compound	symmetry	system	functional	remark	result
interstitial O in the subsurface of Si/Ti-terminated Ti5Si3(0001)	-	energetically most favourable site up to 2.15 Å into the slab, at 2.1 O atoms per square nanometre	RPBE on rescaled rev-vdW-DF2 geometries	the same calculation in rev-vdW-DF2 missed its lab check on pure metals	absorption energy (O taken from gaseous H2O minus H2, negative if exothermic) -2.64 eV; energy relative to O on the surface 0.05 eV
cubic Y2O3	-	pair made of Ge at the Y position and N at the O position (GeY–NO), charge -2, C1 symmetry, local vibrational mode: the only one, mainly a stretch of Ge-N	PBEsol at r²SCAN's lattice	its lab check passed, but had no case like this	harmonic wavenumber 665 cm-1
HCOOH* → COOH* + H* on acac-precovered Ir(111) (1.9 acac/nm²)	-	1.61 nm² cell, acac: acetylacetonate	rev-vdW-DF2	not checked against measurements	reaction energy (each species adsorbed separately) -0.89 eV
cubic OsAl	Pm-3m	free-standing (100) slab, 0.75 nm thick,, thickness 5 atomic layers, two Al-terminated surfaces, T = 300 K, I ∥ [010]	PBEsol + non-self-consistent spin-orbit coupling on rescaled r²SCAN geometries	not checked against measurements	ballistic conductance per width (Fermi level shifted by -0.2 eV) 7.51 G₀/nm; ballistic conductance per width (Fermi level shifted by -0.1 eV) 6.28 G₀/nm; ballistic conductance per width (Fermi level shifted by +0.1 eV) 5.22 G₀/nm; ballistic conductance per width (Fermi level shifted by +0.2 eV) 4.62 G₀/nm
H-terminated Si(100)-(2×1) (one H per dimer atom)	-	band of the C-C stretch of CH3 bonded to C (mixed with the rock of CH3 bonded to C; the higher in wavenumber of 2 such; one mode per cell) at the reacting site after the step Si-H* + Ru(EtCp)(dmpd) → Si-Ru(EtCp)* + Hdmpd (dmpd = 2,4-dimethylpentadienyl), slab model with a cell area of 1.2 nm²	r²SCAN+rVV10	not checked against measurements; the product may have lower forms	infrared intensity (per cell, field normal to the surface) 1.4 km/mol
α-Al2O3	-	pair made of C at the Al position and Mg at the Al position (CAl–MgAl), charge -1, spin 1/2, about C1 symmetry, nucleus: C with 3 O at 1.37 to 1.41 Å, part of the defect and with the most spin	r²SCAN on HSE06 geometries	-	net spin on the atom (in its Voronoi cell) 0.719 electrons
two-dimensional SiSe monolayer with the SnS-type lattice	-	after relaxation of an initially polar structure	r²SCAN+rVV10	not checked against measurements; another form is lower than the polar one	lattice constant along the armchair axis 4.818 Å; lattice constant along the zigzag axis 3.549 Å; thickness between its outer atomic planes 2.55 Å; polar displacement of the metals along the armchair axis 0.744 Å
amorphous Ga2O3	-	O atom (bonded to 3 Ga; 2.95 Å from the defect) at an O vacancy holding two H (charge +2; as one H on metal and a hydroxyl; the missing O was bonded to 3 Ga; nearest metals Ga at 1.8 Å, Ga at 1.8 Å, Ga at 2.3 Å, Ga at 2.9 Å and Ga at 3.3 Å)	LAK on r²SCAN geometries	such values missed their lab check; a learned potential made the glass	quadrupole coupling C_Q of ¹⁷O -4.00 MHz
GB diffusion of Br in the Σ5 (310)[001] symmetric tilt GB of fcc Rh	-	-	DFT (r2SCAN)	this method missed its lab check	energy of the substitutional Br above the most stable state of Br there 0.00 eV; energy of the pair of substitutional Br and a vacancy on Rh sites above the most stable state of Br there 0.32 eV; energy of the Br interstitial or interstitialcy above the most stable state of Br there 0.72 eV
LiF(100) facet	-	ligand transfer F* + BFCl2 → Cl* + BF2Cl, which hands Cl to a top Li atom (originally bonded to 5 F), in-plane supercell area: 1.18 nm2	rev-vdW-DF2//r²SCAN+rVV10	not checked against measurements	adsorption energy before reaction (negative if bound) -0.73 eV; reaction energy (from the separated reactants to the separated products) -0.22 eV; reaction energy (from the separated reactants to the adsorbed products, before desorption) -0.48 eV; desorption energy of the gaseous product 0.26 eV
aqueous equilibrium [Cd(C6H6O7)(H2O)3] + 2 H2O ⇌ [Cd(C6H5O7)(H2O)5]⁻ + H⁺	-	ligand, in any protonation state: citrate	PBE0-D3(BJ)/SMD//B3LYP-D4 with no outer waters and a literature proton hydration energy	the same calculation in ωB97M-V/SMD missed its lab check; the method's mean absolute error on like measurements is 4.1 log units	pKa at 25 °C 9.3
cuprite Cu2O	-	H interstitial (H_{i}), spin state with total moment 0 μB for defect charge +1 and 1 μB for defect charge 0, metastable form of the defect at charge +1	DFT (r2SCAN)	such barriers missed their lab check, and real ones can be far lower	Marcus capture barrier (electron capture at charge +1) 1.35 eV; classical capture barrier from the configuration-coordinate curves (hole capture at charge 0) 0.00 eV; Marcus capture barrier (hole capture at charge 0) 0.00 eV
AlN	-	Ni at the Al position (NiAl), defect charge -2, spin moment 1 μB, n_def = 1×10²⁰ cm⁻³, scattering by free carriers excluded, direction-averaged	r²SCAN + T-matrix and Boltzmann transport	this method missed its lab check on dopants that give free carriers; leaves out scattering by the defect's spin or reorientation	lattice thermal conductivity at 300 K (with only the defect's mass change) 220 W/(m K)
(100) surface of Si0.5Ge0.5 in the 2×1 reconstruction with one F at each end of every dimer	-	etch step (*Si)GeF3 + *Ge-F → *Si + *Ge + GeF4(g) (GeF4 leaving, with a neighbour's F; once the site has reacted with 2 F2), at the Ge that starts bonded to F at 1.70, F at 1.76, F at 1.76, F at 2.27 and Si at 2.37 Å, whose 2.37 Å bond breaks, 1.22 nm² cell	HSE06-D3(BJ)//r²SCAN+rVV10 with a ωB97M-V cluster correction	r2SCAN+rVV10 missed its lab check on barriers; a higher saddle may lie on the way; one random arrangement of the alloy; the saddle covers only a later part of the step	activation barrier 1.96 eV; overall barrier (largest rise from any state to a later one, desorption included) 1.96 eV
α-cristobalite SiO2(101) surface with 4.9 single silanols/nm²	-	etch step (*O)SiF3 + H2O(g) + H2O(g) → *OH + H2O(g) + SiF3(OH)(g) (H2O breaking the last Si-O back bond, with a second H2O as the proton's relay; once the site has reacted with 2 HF), lateral cell size: 1.63 nm²	rev-vdW-DF2//r²SCAN+rVV10	not checked against measurements	co-adsorption energy of both molecules before reaction (negative if bound) -1.40 eV; reaction energy (from the separated reactants to the separated products) 0.13 eV; reaction energy (from the separated reactants to the adsorbed products, before desorption) -0.96 eV; desorption energy of both gaseous products 1.09 eV
Y3Al5O12 garnet	-	Ag interstitial (Ag_{i})	hybrid DFT (HSE06)	the guest may have taken a host atom's site; this charge state isn't settled	distance from the Ag atom to its nearest neighbour, O (charge -1) 2.35 Å
GdScO3 in its perovskite form	-	epitaxial (110) film, in-plane biaxial strain of +2%, orthorhombic Pnma	r²SCAN+rVV10	not checked against measurements	strain energy relative to the stress-free cell 14.1 meV per formula unit; mean in-plane stress (positive if tensile) 1.7 GPa
Cu	Fm-3m	randomly placed Cl atoms on Cu sites, 12.0 per 100 lattice sites	DFT-PBEsol	the lattice partly rebuilt itself on relaxing; a cell changed shape, which a film might not allow	root-mean-square displacement of the atoms from their lattice sites 1.09 Å; largest principal strain against the perfect crystal at equal volume (in any cell, uncertain by up to 2 points) 13.4 %
trigonal Ta2N	P-31m	vacancy-mediated migration of Bi, on the Ta sublattice, in a pair with one Ta vacancy	DFT (r2SCAN)	not checked against measurements; the host rearranges differently round the pair and the lone vacancy	solute-vacancy binding energy (positive if they attract) 1.78 eV
hydroxylated h-La2O3(0001) (10.0 OH nm⁻²)	-	band of the O-H stretch of weakly hydrogen-bonded OH bonded to three La (2 modes per cell) at the reacting site after the step O-H* + MoO2Cl2 → O-MoO2Cl* + HCl, slab model with a cell area of 1.2 nm²	r²SCAN+rVV10	not checked against measurements; one of several forms of this termination; the product may have lower forms	infrared intensity (per cell, field normal to the surface) 34 km/mol
wurtzite GaN	P63mc	Mg on Ga's site next to Mn on Ga's site, charge +1, spin 1, about Cs symmetry, nucleus: Mn with 4 N at 1.76 to 1.82 Å, part of the defect and with the most spin	PBEsol on HSE06 geometries	not checked against measurements	quadrupole coupling eQVzz/h of ⁵⁵Mn 7.57 MHz
amorphous InGaZnO4 cooled from the melt at 3 K/ps	-	O atom (bonded to 1 In, 1 Ga and 2 Zn; 2.91 Å from the defect) at an O vacancy (charge +2; the missing O was bonded to 2 In, 1 Ga and 1 Zn; nearest metals Zn at 2.3 Å, Ga at 2.3 Å, In at 2.4 Å, In at 2.4 Å and Zn at 3.7 Å)	DFT (r2SCAN)	not checked against measurements; a learned potential made the glass; without the cell's charged background, about 0.2 eV higher per unit of positive charge; with the core hole its sign may differ	initial-state O 1s binding-energy shift (relative to its element's mean in the defect-free film) 0.12 eV; initial-state O 1s binding-energy shift (relative to the same atom without the defect) 0.21 eV
CH3CH(CH3)OH* → CH3CH(CH2)OH* + H* on ethylbenzene-precovered Ru(0001) (1.3 molecules/nm²)	-	1.59 nm² cell, PhEt: ethylbenzene	RPBE//rev-vdW-DF2	the reactant is unbound in this method, so this means little	activation barrier from the adsorbed reactant 0.96 eV
hexagonal GeO2	-	Al at the Ge position (AlGe), charge 0, spin 1/2, about C1 symmetry, nucleus: Ge with 4 O at 1.72 to 1.82 Å, 1.82 Å from the atom with the most spin	DD-PBE0 on HSE06 geometries	HSE06, which gave the structure, may spread the hole too far	quadrupole coupling eQVzz/h of ⁷³Ge -42.3 MHz; net spin on the atom (in its Voronoi cell) -0.009 electrons
a Si vacancy with added 4 H near the interface of Si3N4 on Si(001)	-	3.8 Å into the Si from interface 1	DFT (r2SCAN)	one site in one model; the defect moves or rebonds away from this site; includes a wider rearrangement of the stack; not checked against measurements	binding energy (positive if bound) relative to 4 separate atoms of interstitial H 8.5 Å into the Si (Fermi level at the CBM of Si) 8.13 eV
otherwise clean GaAs(001)-β2(2×4)	-	reaction C2H5* + H* → C2H6(g) (recombinative desorption) at a threefold atom at the trench's edge and the dimer atom that it bears (Ga-C2H5 and As-H), 2.55 nm² cell	RPBE//r²SCAN+rVV10	not checked against measurements; the surface rearranged as it relaxed	reaction energy (to the separated products) -0.63 eV; reaction energy (to the adsorbed products, before desorption) -0.44 eV; desorption energy of the gaseous product -0.18 eV
gaseous SiH2(OH)2	-	name: dihydroxysilane	binary-encounter-Bethe (BEB) theory on G0W0 levels//ωB97X-D3(BJ)	not checked against measurements	total electron-impact ionization cross section at 15 eV 0.557 Å²; total electron-impact ionization cross section at 20 eV 2.10 Å²; total electron-impact ionization cross section at 30 eV 4.55 Å²; total electron-impact ionization cross section at 50 eV 6.75 Å²; total electron-impact ionization cross section at 70 eV 7.38 Å²; total electron-impact ionization cross section at 100 eV 7.38 Å²
reaction AlH3(N(CH3)3)* → AlH3* + N(CH3)3* on Al/Ir-terminated IrAl(110) precovered with 2.9 CH2CHCH2 per nm²	-	periodic surface cell of 1.02 square nanometres	rev-vdW-DF2	this method missed its lab check on clean surfaces' barriers; a bond is so stretched that an adsorbate may be little more than its pieces; the barrier may be far too high, as the path may not begin at the reactant's lowest pose; only an estimate, as no saddle converged	activation barrier from the adsorbed reactant 0.72 eV
a-InGaZnO (In:Ga:Zn = 1:3:2)	-	Ga atom (neighbours O at 1.84, 1.85 and 1.85 Å; H at 1.56 Å; nearest metal Ga at 2.96 Å; 1.56 Å from the defect) at interstitial H (charge -1; as H on metal; nearest metals Ga at 1.6 Å, Zn at 1.8 Å, Ga at 3.1 Å, In at 3.2 Å and Ga at 3.3 Å)	LAK on r²SCAN geometries	such values missed their lab check; a learned potential made the glass; usually not the lowest form at this charge; the sign means little, as η is near 1	quadrupole coupling C_Q of ⁷¹Ga 22.1 MHz; field-gradient asymmetry η 0.91
Ru solute atom in the [001]-tilt Σ5 (310) symmetric grain boundary of bcc W	-	area per solute atom of 0.79 nm²	DFT (r2SCAN)	this method missed its lab check	segregation energy from a substitutional site in bulk W (negative if bound) (most stable site) -1.04 eV
rocksalt ZnO with 4 Zn replaced by Be in a supercell of 16 formula units	-	single stress-free SQS cell, P1, axes apc ≤ bpc ≤ cpc	PBEsol on r²SCAN+rVV10 geometries	not checked against measurements; the rock-salt cell is probably only metastable; the rock-salt cell is far from its ideal form; functionals give different forms of the rock-salt cell	mean Born effective charge of Be along a 1.97 e; mean Born effective charge of Be along b 1.89 e; mean Born effective charge of Be along c 1.78 e; mean Born effective charge of Zn along a 2.23 e; mean Born effective charge of Zn along b 2.22 e; mean Born effective charge of Zn along c 2.26 e
SiH2I adsorbate on Si-terminated TaSi2(10-12) bearing 7.9 Br atoms nm⁻²	-	periodic surface cell of 1.53 square nanometres	r²SCAN+rVV10//rev-vdW-DF2	the same calculation in rev-vdW-DF2 missed its lab check on clean surfaces; the surface itself rearranges; the layer rearranges into a higher form than its reference, and a lower one may exist; an adsorbed state may be short-lived; the layer has a lower arrangement that the search missed; may include a further rebuilding of the surface	formation energy (against SiH4(g), HI(g) and H2(g)) -0.56 eV; change in adsorption energy from the clean surface (positive if weaker) 1.31 eV